rhodium aluminide (Pm-3m, cubic), Rh diffusion via vacancies, self-diffusion
functional: optB86b-vdW on r2SCAN geometries
remark: not checked against measurements; activation energies built on it missed their lab check
barrier to long-range 3D migration: 3.33 eV

amorphous indium gallium oxide with an atomic In:Ga ratio of 2:1, In atom (bonded to 6 O; 3.23 Å from the defect) at interstitial H (charge -1; as H on metal; nearest metals Ga at 1.8 Å, In at 1.9 Å, Ga at 2.5 Å, Ga at 2.9 Å and Ga at 3.1 Å)
functional: DFT-r2SCAN
remark: such values missed their lab check, which had only other elements; a learned potential made the glass; usually not the lowest form at this charge
C_Q(¹¹⁵In): -181 MHz
asymmetry parameter of the nuclear quadrupole interaction: 0.80

(10-10) facet of LaCl3, reaction La(C2H5)* + Cl* + C2H6(g) → La(C2H5)2* + HCl(g) at a top La atom (originally bonded to 8 Cl), 1.96 nm² cell
functional: HSE06-D3(BJ)//r2SCAN+rVV10
remark: not checked against measurements
energy of reaction for ligand uptake: 2.95 eV

isolated-molecule (gas-phase) reaction Al(CH3CH(CH3)O)(CH3)(OH) + H2O → Al(CH3CH(CH3)O)(OH)2 + CH4
functional: transition-state theory with Eckart tunneling on CCSD(T)//ωB97X-D3(BJ)
remark: the same calculation in ωB97M-V missed its lab check on rates
log10(k∞/cm³ molecule⁻¹ s⁻¹) at 100 °C: -14.5
log10(k∞/cm³ molecule⁻¹ s⁻¹) at 200 °C: -14.3
log10(k∞/cm³ molecule⁻¹ s⁻¹) at 300 °C: -14.2
log10(k∞/cm³ molecule⁻¹ s⁻¹) at 400 °C: -14.1

Si (Fd-3m), Be on Si's site at the Frank partial of interstitial type, Burgers vector 1/3⟨111⟩, line along ⟨110⟩, fault plane (111), core structure: 5/7 ring, with every atom fourfold, one defect per 15.4 Å of line
functional: dielectric-dependent r2SCAN hybrid on r2SCAN geometries
remark: the same calculation in r2SCAN missed its lab check
segregation energy from the bulk (charge state -2) to the dislocation core (charge state 0), Fermi level at mid-gap, sign chosen so that positive means attraction: 1.24 eV

the gas-phase dissociation Hf(vinyl)(NMe2)3 → Hf(vinyl)(NMe2)2 + NMe2
functional: ωB97M-V//ωB97X-D3(BJ)
remark: not checked against measurements
bond strength (BDE, 0 K): 4.20 eV

amorphous SrTiO3 with one added Co atom, charge 0, mean over cells' lowest sites
functional: DFT-r2SCAN
remark: this method missed its lab check; a learned potential made the glass
distance between Co and the closest atom: 1.90 Å

Si_i point defect near the SiO2-on-Si3N4 interface, 2.3 Å into the amorphous Si3N4 from interface 1, bonded to 2 N at charge +2, bonded to 1 N + 3 Si at charge -2
functional: DFT-HSE06
remark: one site in one model; includes a wider rearrangement of the stack; the defect moves or rebonds away from this site; not converged with the cell's size; this method missed its lab check
defect level (-1/-2) above EV of a-Si3N4: 3.04 eV
conduction band minimum of amorphous Si3N4 minus the (-1/-2) charge transition level: 1.40 eV
defect level (-1/-2) above EV of a-SiO2: 5.46 eV
conduction band minimum of amorphous SiO2 minus the (-1/-2) charge transition level: 2.01 eV

reaction between surface-bound Ta(CH3)3(NH2)Cl2 and one hydrogen adatom to give Ta(CH3)2(NH2)Cl2 and CH4, both adsorbed, on the N-terminated (10-11) face of epsilon-phase TaN
functional: harmonic transition-state theory on r2SCAN+rVV10//rev-vdW-DF2
remark: the same calculation in rev-vdW-DF2 missed its lab check on barriers; a bond is so stretched that an adsorbate may be little more than its pieces; the barrier may be far too high, as the path may not begin at the reactant's lowest pose; the path may not begin at the reactant's pose; no saddle, as the path falls straight to the products
log10 of the reverse rate constant in s⁻¹ at 300 °C, per site at unit coverages: -12.1

amorphous indium zinc oxide with an atomic In:Zn ratio of 2:1, O atom (neighbours Zn at 1.92 Å (which has 4 O), In at 2.05 Å (5 O), In at 2.07 Å (6 O); 3.07 Å from the defect) at interstitial H (charge -1; as H on metal; nearest metals In at 1.8 Å, In at 2.0 Å, Zn at 2.9 Å, Zn at 3.1 Å and In at 3.4 Å)
functional: HSE06 ΔSCF on r2SCAN geometries
remark: not checked against measurements; a learned potential made the glass; usually not the lowest form at this charge; without the cell's charged background, about 0.2 eV higher per unit of positive charge
ΔEB(O 1s) with respect to the pristine-film O average: -0.57 eV

ordered Hf0.5Zr0.5O2 (Pc, monoclinic), Al-La pair (Al_Hf–La_Hf), polar orthorhombic phase, Hf and Zr in alternate (001) planes, charge -1, spin 1/2, about C1 symmetry
functional: r2SCAN on HSE06 geometries
remark: this charge is never the stable one
N↑ − N↓ summed over all Al atoms: -0.01 electrons
N↑ − N↓ summed over all Hf atoms: 0.00 electrons
N↑ − N↓ summed over all La atoms: 0.01 electrons
N↑ − N↓ summed over all O atoms: 1.01 electrons
N↑ − N↓ summed over all Zr atoms: -0.01 electrons

individual Ar atom on a defect-free, free-standing trigonal prismatic (1H) WSe2 monolayer, at the transition state for passing through
functional: rev-vdW-DF2 on r2SCAN+rVV10 geometries
remark: bonds of the sheet break open; new bonds form within the sheet
total magnetic moment: 2 Bohr magnetons

low-cristobalite SiO2(101) (single-silanol coverage: 4.9 nm⁻²), band of the O-H stretch of OH bonded to Hf (the lower in wavenumber of 2 such; one mode per cell) at the reacting site before the step O-HfCl(OH)2* + H2O → O-Hf(OH)3* + HCl (earlier: HfCl4 binds at O-H and loses Cl as HCl, then H2O replaces the grafted group's Cl with OH, releasing HCl (twice)), 1.6 nm² cell
functional: r2SCAN+rVV10
remark: such values missed their lab check in r2SCAN+rVV10
harmonic frequency: 3805 1/cm
anharmonic vibrational frequency in the Morse approximation: 3620 1/cm
harmonic frequency with H replaced by D: 2769 1/cm

adsorbed MoO2Br2 on tetragonal MoSi2(112) (Si termination, 6.5 Br/nm² preadsorbed), 1.24 nm² cell
functional: rev-vdW-DF2
remark: the layer has a lower arrangement that the search missed; a rough estimate, and no saddle
adlayer penetration energy, referenced to the gas-phase molecule: 0.29 eV

amorphous 3:2:1 indium-gallium-zinc oxide, O atom (bonded to 2 In and 1 Ga; 2.88 Å from the defect) at an O vacancy holding one H (charge +1; as H on metal; the missing O was bonded to 1 In, 1 Ga and 2 Zn; nearest metals Ga at 1.9 Å, Zn at 2.3 Å, In at 2.5 Å, Zn at 2.6 Å and Ga at 3.2 Å)
functional: DFT-r2SCAN
remark: not checked against measurements; a learned potential made the glass; includes a lasting rearrangement of the glass; without the cell's charged background, about 0.2 eV higher per unit of positive charge; with the core hole its sign may differ
initial-state contribution to the O 1s binding energy shift from the average over O atoms in the defect-free film: 0.08 eV
O 1s binding energy shift without final-state effects, relative to the same atom in the absence of the defect: 0.00 eV

SiH3SiH2SiH2 adsorbed on the CH2CHCH2-precovered (3.4 nm⁻²), Co/Si-terminated CoSi(100) surface, 1.17 nm² cell
functional: optB88-vdW//rev-vdW-DF2
remark: the same calculation in rev-vdW-DF2 missed its lab check on clean surfaces; the layer rearranges into a higher form than its reference, and a lower one may exist; an adsorbate has partly split; an adsorbed state may be short-lived
coverage-induced change in adsorption energy from the clean surface (positive if weaker): 2.06 eV